Crystal & Space group & Theory & Result \\
\hline
FeAuF6 & No. 148 & r2SCAN+U & EFG tensor eigenvalue Vzz for Fe -0.61 ×10²¹ V/m²; EFG asymmetry parameter η at the Fe site 0.00; EFG tensor eigenvalue Vzz for F 17.0 ×10²¹ V/m²; EFG asymmetry parameter η at the F site 0.24 \\
Nb3AuSn & No. 11 & DFT-r2SCAN & EFG tensor eigenvalue Vzz for Sn -14.2 ×10²¹ V/m²; EFG asymmetry parameter η at the Sn site 0.96 \\
Y5HfZn6 & No. 71 & DFT-r2SCAN & EFG tensor eigenvalue Vzz for Hf -7.03 ×10²¹ V/m²; EFG asymmetry parameter η at the Hf site 0.59; absolute value of eQV_zz/h at the hafnium nucleus 573 MHz; highest nuclear quadrupole resonance frequency of hafnium 118 MHz \\
Ti2V2Ni & No. 139 & DFT-r2SCAN & EFG tensor eigenvalue Vzz for Ti -0.78 ×10²¹ V/m²; EFG asymmetry parameter η at the Ti site 0.11; absolute value of eQV_zz/h at the titanium nucleus 4.63 MHz; highest nuclear quadrupole resonance frequency of titanium 0.991 MHz; EFG tensor eigenvalue Vzz for V 2.64 ×10²¹ V/m²; EFG asymmetry parameter η at the V site 0.04 \\
CuNiPtO4 & No. 74 & r2SCAN+U & EFG tensor eigenvalue Vzz for Cu -20.5 ×10²¹ V/m²; EFG asymmetry parameter η at the Cu site 0.02; absolute value of eQV_zz/h at the copper nucleus 109 MHz; highest nuclear quadrupole resonance frequency of copper 54.5 MHz; EFG tensor eigenvalue Vzz for Ni 1.64 ×10²¹ V/m²; EFG asymmetry parameter η at the Ni site 0.02 \\
Sc2ZrZn6 & No. 191 & DFT-r2SCAN & EFG tensor eigenvalue Vzz for Sc -2.58 ×10²¹ V/m²; EFG asymmetry parameter η at the Sc site 0.00; absolute value of eQV_zz/h at the scandium nucleus 13.7 MHz; highest nuclear quadrupole resonance frequency of scandium 2.94 MHz; EFG tensor eigenvalue Vzz for Zr -8.93 ×10²¹ V/m²; EFG asymmetry parameter η at the Zr site 0.00 \\
LaYIr2B2N2 & No. 99 & DFT-r2SCAN & EFG tensor eigenvalue Vzz for La -13.8 ×10²¹ V/m²; EFG asymmetry parameter η at the La site 0.00; absolute value of eQV_zz/h at the lanthanum nucleus 68.8 MHz; highest nuclear quadrupole resonance frequency of lanthanum 14.7 MHz; EFG tensor eigenvalue Vzz for Y -10.8 ×10²¹ V/m²; EFG asymmetry parameter η at the Y site 0.00 \\
YZnGe & P-6m2 & DFT-r2SCAN & EFG tensor eigenvalue Vzz for Y 1.67 ×10²¹ V/m²; EFG asymmetry parameter η at the Y site 0.00; EFG tensor eigenvalue Vzz for Zn 1.52 ×10²¹ V/m²; EFG asymmetry parameter η at the Zn site 0.00; absolute value of eQV_zz/h at the zinc nucleus 4.48 MHz; highest nuclear quadrupole resonance frequency of zinc 1.34 MHz \\
Ba3AlHO4 & No. 62 & DFT-r2SCAN & EFG tensor eigenvalue Vzz for Al -1.19 ×10²¹ V/m²; EFG asymmetry parameter η at the Al site 0.17; absolute value of eQV_zz/h at the aluminum nucleus 4.22 MHz; highest nuclear quadrupole resonance frequency of aluminum 1.26 MHz; EFG tensor eigenvalue Vzz for H -0.037 ×10²¹ V/m²; EFG asymmetry parameter η at the H site 0.19 \\
Hf2FePdBi2 & No. 122 & DFT-r2SCAN & EFG tensor eigenvalue Vzz for Bi -10.7 ×10²¹ V/m²; EFG asymmetry parameter η at the Bi site 0.86; absolute value of eQV_zz/h at the bismuth nucleus 109 MHz; highest nuclear quadrupole resonance frequency of bismuth 17.0 MHz \\
Ti4Sb2AsP & No. 164 & DFT-r2SCAN & EFG tensor eigenvalue Vzz for Sb -7.88 ×10²¹ V/m²; EFG asymmetry parameter η at the Sb site 0.00; absolute value of eQV_zz/h at the antimony nucleus 104 MHz; highest nuclear quadrupole resonance frequency of antimony 31.1 MHz; EFG tensor eigenvalue Vzz for As 2.01 ×10²¹ V/m²; EFG asymmetry parameter η at the As site 0.00 \\
NiCrTe4 & No. 10 & r2SCAN+rVV10 & EFG tensor eigenvalue Vzz for Ni 1.64 ×10²¹ V/m²; EFG asymmetry parameter η at the Ni site 0.11; absolute value of eQV_zz/h at the nickel nucleus 6.44 MHz; highest nuclear quadrupole resonance frequency of nickel 3.22 MHz; EFG tensor eigenvalue Vzz for Cr 0.92 ×10²¹ V/m²; EFG asymmetry parameter η at the Cr site 0.31 \\
SrZnPBr & No. 166 & r2SCAN+rVV10 & EFG tensor eigenvalue Vzz for Sr -1.07 ×10²¹ V/m²; EFG asymmetry parameter η at the Sr site 0.00; absolute value of eQV_zz/h at the strontium nucleus 7.86 MHz; highest nuclear quadrupole resonance frequency of strontium 1.31 MHz; EFG tensor eigenvalue Vzz for Zn -0.22 ×10²¹ V/m²; EFG asymmetry parameter η at the Zn site 0.00 \\
Y3IrIn5 & No. 189 & DFT-r2SCAN & EFG tensor eigenvalue Vzz for Y 2.98 ×10²¹ V/m²; EFG asymmetry parameter η at the Y site 0.05 \\
NaY(CO3)2 & C2/c & DFT-r2SCAN & EFG tensor eigenvalue Vzz for Na -0.74 ×10²¹ V/m²; EFG asymmetry parameter η at the Na site 0.31; absolute value of eQV_zz/h at the sodium nucleus 1.85 MHz; highest nuclear quadrupole resonance frequency of sodium 0.940 MHz; EFG tensor eigenvalue Vzz for Y 5.08 ×10²¹ V/m²; EFG asymmetry parameter η at the Y site 0.04 \\
Ti3C2Sb & No. 194 & DFT-r2SCAN & EFG tensor eigenvalue Vzz for C 0.35 ×10²¹ V/m²; EFG asymmetry parameter η at the C site 0.00; EFG tensor eigenvalue Vzz for Sb -26.6 ×10²¹ V/m²; EFG asymmetry parameter η at the Sb site 0.00; absolute value of eQV_zz/h at the antimony nucleus 349 MHz; highest nuclear quadrupole resonance frequency of antimony 105 MHz \\
TlCrSeO6 & P312 & DFT-r2SCAN & EFG tensor eigenvalue Vzz for Se 2.11 ×10²¹ V/m²; EFG asymmetry parameter η at the Se site 0.05; EFG tensor eigenvalue Vzz for O 14.1 ×10²¹ V/m²; EFG asymmetry parameter η at the O site 0.78; absolute value of eQV_zz/h at the oxygen nucleus 8.76 MHz; highest nuclear quadrupole resonance frequency of oxygen 2.40 MHz \\
Rb2MnGeBr6 & No. 225 & r2SCAN+U+rVV10 & EFG tensor eigenvalue Vzz for Br 24.8 ×10²¹ V/m²; EFG asymmetry parameter η at the Br site 0.00; absolute value of eQV_zz/h at the bromine nucleus 185 MHz; highest nuclear quadrupole resonance frequency of bromine 92.7 MHz \\
ScMg2Rh3 & P-3m1 & DFT-r2SCAN & EFG tensor eigenvalue Vzz for Sc 0.64 ×10²¹ V/m²; EFG asymmetry parameter η at the Sc site 0.00; absolute value of eQV_zz/h at the scandium nucleus 3.38 MHz; highest nuclear quadrupole resonance frequency of scandium 0.724 MHz; EFG tensor eigenvalue Vzz for Mg -0.11 ×10²¹ V/m²; EFG asymmetry parameter η at the Mg site 0.00 \\
PbCdS2 & No. 166 & DFT-r2SCAN & EFG tensor eigenvalue Vzz for Pb -1.14 ×10²¹ V/m²; EFG asymmetry parameter η at the Pb site 0.00; EFG tensor eigenvalue Vzz for Cd 1.60 ×10²¹ V/m²; EFG asymmetry parameter η at the Cd site 0.00; EFG tensor eigenvalue Vzz for S 0.23 ×10²¹ V/m²; EFG asymmetry parameter η at the S site 0.00 \\
AgMoO2(AsO4) & No. 19 & DFT-r2SCAN & EFG tensor eigenvalue Vzz for Ag -5.93 ×10²¹ V/m²; EFG asymmetry parameter η at the Ag site 0.40; EFG tensor eigenvalue Vzz for Mo -7.47 ×10²¹ V/m²; EFG asymmetry parameter η at the Mo site 0.70; absolute value of eQV_zz/h at the molybdenum nucleus 3.98 MHz; highest nuclear quadrupole resonance frequency of molybdenum 1.10 MHz \\
Hf4Ti2In3N3 & No. 15 & DFT-r2SCAN & EFG tensor eigenvalue Vzz for Ti 1.39 ×10²¹ V/m²; EFG asymmetry parameter η at the Ti site 0.21; absolute value of eQV_zz/h at the titanium nucleus 8.27 MHz; highest nuclear quadrupole resonance frequency of titanium 1.76 MHz \\
SrYCuSe3 & No. 62 & DFT-r2SCAN & EFG tensor eigenvalue Vzz for Cu -1.01 ×10²¹ V/m²; EFG asymmetry parameter η at the Cu site 0.68; absolute value of eQV_zz/h at the copper nucleus 5.39 MHz; highest nuclear quadrupole resonance frequency of copper 2.90 MHz \\
AmTe2O5Br & No. 139 & r2SCAN+rVV10 & EFG tensor eigenvalue Vzz for Br -6.74 ×10²¹ V/m²; EFG asymmetry parameter η at the Br site 0.24; absolute value of eQV_zz/h at the bromine nucleus 50.3 MHz; highest nuclear quadrupole resonance frequency of bromine 25.4 MHz \\
Ca2HfMoO6 & No. 14 & r2SCAN+U & EFG tensor eigenvalue Vzz for Ca -2.22 ×10²¹ V/m²; EFG asymmetry parameter η at the Ca site 0.26; absolute value of eQV_zz/h at the calcium nucleus 2.19 MHz; highest nuclear quadrupole resonance frequency of calcium 0.466 MHz; EFG tensor eigenvalue Vzz for Hf -12.8 ×10²¹ V/m²; EFG asymmetry parameter η at the Hf site 0.53 \\
TlBF4 & No. 62 & DFT-r2SCAN & EFG tensor eigenvalue Vzz for Tl -2.51 ×10²¹ V/m²; EFG asymmetry parameter η at the Tl site 0.23; EFG tensor eigenvalue Vzz for B -0.174 ×10²¹ V/m²; EFG asymmetry parameter η at the B site 0.61; absolute value of eQV_zz/h at the boron nucleus 0.171 MHz; highest nuclear quadrupole resonance frequency of boron 0.091 MHz \\
Nb6GaAl & No. 200 & DFT-r2SCAN & EFG tensor eigenvalue Vzz for Nb 13.5 ×10²¹ V/m²; EFG asymmetry parameter η at the Nb site 0.24; absolute value of eQV_zz/h at the niobium nucleus 104 MHz; highest nuclear quadrupole resonance frequency of niobium 17.3 MHz; EFG tensor eigenvalue Vzz for Ga 0.00 ×10²¹ V/m²; EFG tensor eigenvalue Vzz for Al 0.00 ×10²¹ V/m² \\
C12H11N5O2S & No. 2 & r2SCAN+rVV10 & EFG tensor eigenvalue Vzz for S 20.9 ×10²¹ V/m²; EFG asymmetry parameter η at the S site 0.73; absolute value of eQV_zz/h at the sulfur nucleus 35.1 MHz; highest nuclear quadrupole resonance frequency of sulfur 19.0 MHz \\
Na2FeSe2 & Ibam & DFT-r2SCAN & EFG tensor eigenvalue Vzz for Se -6.20 ×10²¹ V/m²; EFG asymmetry parameter η at the Se site 0.51 \\
Rb2K2OI2 & No. 139 & r2SCAN+rVV10 & EFG tensor eigenvalue Vzz for I -0.99 ×10²¹ V/m²; EFG asymmetry parameter η at the I site 0.00; absolute value of eQV_zz/h at the iodine nucleus 16.4 MHz; highest nuclear quadrupole resonance frequency of iodine 4.92 MHz \\
Nb2BC & Cmcm & DFT-r2SCAN & EFG tensor eigenvalue Vzz for B -0.40 ×10²¹ V/m²; EFG asymmetry parameter η at the B site 0.70; absolute value of eQV_zz/h at the boron nucleus 0.394 MHz; highest nuclear quadrupole resonance frequency of boron 0.212 MHz; EFG tensor eigenvalue Vzz for C -0.92 ×10²¹ V/m²; EFG asymmetry parameter η at the C site 0.05 \\
GdNiB5O10 & No. 14 & r2SCAN+U & EFG tensor eigenvalue Vzz for Gd -25.4 ×10²¹ V/m²; EFG asymmetry parameter η at the Gd site 0.46; absolute value of eQV_zz/h at the gadolinium nucleus 779 MHz; highest nuclear quadrupole resonance frequency of gadolinium 403 MHz; EFG tensor eigenvalue Vzz for Ni 4.22 ×10²¹ V/m²; EFG asymmetry parameter η at the Ni site 0.54 \\